Compound, Symmetry, System, Method, Remark, Result
2H-AlN, -, "substitutional C impurity at the Al site, M_tot = 0 μ_B at q = -1, M_tot = 1 μ_B at q = -2, metastable state at q = -1", DD-r2SCAN, it has rearranged away from the named sites; one charge is never the lowest (negative U), mass-weighted displacement ΔQ between charge states -1 and -2 4.74 amu^½ Å; largest single-atom relaxation between charge states -1 and -2 0.91 Å
monoclinic HfO2, P21/c, "W on Hf's site next to interstitial H, net spin 1 μB at charge 0 and 2 μB at charge -1", HISS, -, mass-weighted displacement ΔQ between charge states 0 and -1 3.34 amu^½ Å; largest single-atom relaxation between charge states 0 and -1 0.28 Å
HfSiO4, I41/amd, "Sb on Hf's site, net spin 1 μB at charge -2 and 0 μB at charge -3", HISS, one charge is never the lowest (negative U), mass-weighted displacement ΔQ between charge states -2 and -3 10.49 amu^½ Å; largest single-atom relaxation between charge states -2 and -3 1.38 Å
zinc-blende CdTe, "F-43m, No. 216", "substitutional Ag impurity at the Cd site, total magnetic moment 1 μB for q = 0 and 0 μB for q = -1", HISS, -, mass-weighted displacement ΔQ between charge states 0 and -1 2.50 amu^½ Å; largest single-atom relaxation between charge states 0 and -1 0.07 Å
wurtzite ZnO, -, "substitutional Au impurity at the Zn site, total magnetic moment 1 μB for q = 0 and 0 μB for q = -1", HISS, -, mass-weighted displacement ΔQ between charge states 0 and -1 4.60 amu^½ Å; largest single-atom relaxation between charge states 0 and -1 0.30 Å
cuprite Cu2O, -, "H at an interstitial site, M_tot = 0 μ_B at q = +1, M_tot = 1 μ_B at q = 0, metastable state at q = 0", r²SCAN, -, mass-weighted displacement ΔQ between charge states +1 and 0 15.15 amu^½ Å; largest single-atom relaxation between charge states +1 and 0 1.08 Å
Al_Si near the interface of the SiO2-capped polar faces of Al0.25Ga0.75N, -, "amorphous SiO2 on Al0.25Ga0.75N(000-1) (N face), interface no. 2, 1.9 Å from the interface into the SiO2, nearest neighbours 1 N + 3 O", HSE, one site in one model; includes a wider rearrangement of the stack; involves a charge at which the stack's own anions bond to each other; this method missed its lab check; includes rebonding, mass-weighted displacement ΔQ between charge states +1 and 0 10.7 amu^½ Å
oxygen interstitial near the interface between orthorhombic Hf0.5Zr0.5O2(100) and amorphous Al2O3, -, "d = 4.1 Å from interface 1 into a-Al2O3, bonding: 3 Al (q = 0), 3 Al (q = -2)", HSE, one site in one model; a metastable level; the defect moves or rebonds away from this site; its depth differs with its charge; this method missed its lab check; includes rebonding, mass-weighted displacement ΔQ between charge states 0 and -1 19.9 amu^½ Å
interstitial H near the Al2O3/Si(001) interface, -, "6.3 Å into the amorphous Al2O3 from interface 1, the upper (001) face of Si against Al2O3, bonded to 1 O at charge +1, bonded to 2 Al at charge -1", HSE, one site in one model; one charge is only metastable; includes a wider rearrangement of the stack; not converged with the cell's size; its depth differs with its charge; this method missed its lab check; includes rebonding, mass-weighted displacement ΔQ between charge states +1 and -1 17.9 amu^½ Å
wurtzite GaN, "P63mc, No. 186", "Zn-In pair (Zn_Ga–In_Ga), total magnetic moment 1 μB for q = 0 and 0 μB for q = -1", HSE, -, mass-weighted displacement ΔQ between charge states 0 and -1 1.33 amu^½ Å; largest single-atom relaxation between charge states 0 and -1 0.10 Å
alpha-Al2O3, "R-3c, No. 167", "substitutional Tc impurity at the Al site, total magnetic moment 2 μB for q = 0 and 1 μB for q = -1", DD-r2SCAN, -, mass-weighted displacement ΔQ between charge states 0 and -1 1.03 amu^½ Å; largest single-atom relaxation between charge states 0 and -1 0.09 Å
InGaZnO4, "P2/m, No. 10", "vacancy-Al pair (Va_In–Al_Zn), ordered cation arrangement, at the In site with 6 O nearest neighbours, mean distance 2.19 Å, net magnetization 1 μB in charge state +1 and 2 μB in charge state 0, metastable structure in charge state +1", HISS, the same atoms are lower as another defect; may be a broken-symmetry spin state; one charge is never the lowest (negative U); the spin is unsure, mass-weighted displacement ΔQ between charge states +1 and 0 3.59 amu^½ Å; largest single-atom relaxation between charge states +1 and 0 0.24 Å
HfZrO4, "Pc, No. 7", "H-Al pair (H_i–Al_Zr), M_tot = 1 μ_B at q = -1, M_tot = 0 μ_B at q = -2, metastable state at q = -1", r²SCAN, one charge is never the lowest (negative U), mass-weighted displacement ΔQ between charge states -1 and -2 4.99 amu^½ Å; largest single-atom relaxation between charge states -1 and -2 0.54 Å
beta-Si3N4, -, "Si-B pair (Si_N–B_Si), N site in a shell of 3 Si, mean radius 1.73 Å, charge states +2 and +1 with net moments of 0 μB and 1 μB respectively", DD-r2SCAN, -, mass-weighted displacement ΔQ between charge states +2 and +1 2.82 amu^½ Å; largest single-atom relaxation between charge states +2 and +1 0.33 Å
diamond cubic Si, Fd-3m, "Pt on Si's site next to Te on Si's site, net spin 0 μB at charge +2 and 1 μB at charge +1", HISS, -, mass-weighted displacement ΔQ between charge states +2 and +1 2.00 amu^½ Å; largest single-atom relaxation between charge states +2 and +1 0.11 Å
rutile TiO2, P42/mnm, "Fe on Ti's site, net spin 4 μB at charge +2 and 3 μB at charge +1", HSE, one charge is never the lowest (negative U); the spin is unsure; depends on the cell's size, mass-weighted displacement ΔQ between charge states +2 and +1 2.61 amu^½ Å; largest single-atom relaxation between charge states +2 and +1 0.19 Å
monoclinic ZrO2, "P21/c, No. 14", "substitutional Cd impurity at the Zr site, total magnetic moment 0 μB for q = 0 and 1 μB for q = -1", HSE, one charge is never the lowest (negative U), mass-weighted displacement ΔQ between charge states 0 and -1 3.90 amu^½ Å; largest single-atom relaxation between charge states 0 and -1 0.67 Å
4H-SiC, -, "vacancy-Sc pair (Va_C–Sc_Si), on a hexagonal C lattice site and a quasi-cubic Si lattice site, total spin moment 0 μB in the +1 charge state and 1 μB in the 0 charge state", DD-r2SCAN, -, mass-weighted displacement ΔQ between charge states +1 and 0 1.38 amu^½ Å; largest single-atom relaxation between charge states +1 and 0 0.12 Å
interstitial Cl atom in the vicinity of the a-HfO2/a-InGaZn4O7 interface, -, "3.2 Å into the amorphous InGaZn4O7 from interface 2, bonded to 3 Hf + 1 In + 1 Zn at charge +3, bonded to 2 Zn at charge -1", HSE, one site in one model; a metastable level; the glass itself may hold the carrier; not converged with the cell's size; this method missed its lab check; includes rebonding, mass-weighted displacement ΔQ between charge states +1 and 0 6.3 amu^½ Å
quartz (SiO2), "P3221, No. 154", "substitutional Ag impurity at the Si site, M_tot = 1 μ_B at q = -2, M_tot = 0 μ_B at q = -3, metastable state at q = -2", HSE, an unsure charge correction, mass-weighted displacement ΔQ between charge states -2 and -3 11.21 amu^½ Å; largest single-atom relaxation between charge states -2 and -3 0.92 Å
cubic Sc2O3, -, "vacant Sc site, Sc sublattice position coordinated by 6 O atoms, mean separation 2.12 Å, total spin magnetization 0 μB (charge state -1), 1 μB (charge state -2), metastable state of the -2 defect", HISS, one charge is never the lowest (negative U), mass-weighted displacement ΔQ between charge states -1 and -2 5.32 amu^½ Å; largest single-atom relaxation between charge states -1 and -2 0.83 Å
cubic GaAs, -, "vacancy-Zn pair (Va_As–Zn_Ga), total magnetic moment 0 μB for q = +2 and 1 μB for q = +1", r²SCAN, one charge is never the lowest (negative U), mass-weighted displacement ΔQ between charge states +2 and +1 5.53 amu^½ Å; largest single-atom relaxation between charge states +2 and +1 0.55 Å
diamond (C), -, "H-vacancy pair (H_i–Va_C), total magnetic moment 1 μB for q = 0 and 2 μB for q = -1", r²SCAN, may be a broken-symmetry spin state, mass-weighted displacement ΔQ between charge states 0 and -1 0.33 amu^½ Å; largest single-atom relaxation between charge states 0 and -1 0.05 Å
bixbyite In2O3, -, "substitutional N impurity at the O site, total magnetic moment 1 μB for q = 0 and 0 μB for q = -1", DD-r2SCAN, -, mass-weighted displacement ΔQ between charge states 0 and -1 2.69 amu^½ Å; largest single-atom relaxation between charge states 0 and -1 0.22 Å